First-principles data

Calculations on oxygen vacancy with 2 incorporated hydrogen atoms near the interface of amorphous HfO2 on amorphous InGa3Zn2O8 (z = 1.4 Å into amorphous InGa3Zn2O8, with z = 0 at interface 1) with HISS (remark: one site in one model; shallow levels aren't counted; the passivant doesn't stay bonded at the defect; includes a wider rearrangement of the stack) yield an equilibrium charge state over the entire bandgap of amorphous InGa3Zn2O8 of 4 e.
With r2SCAN, we obtain for Al substituting for Ga near the a-Al2O3/a-InGa3Zn2O8 interface (d = 1.1 Å from interface 1 into a-InGa3Zn2O8, local coordination 4 × O) (remark: one site in one model; shallow levels aren't counted; includes a wider rearrangement of the stack) an equilibrium charge state over the entire bandgap of amorphous InGa3Zn2O8 of 0.00 e.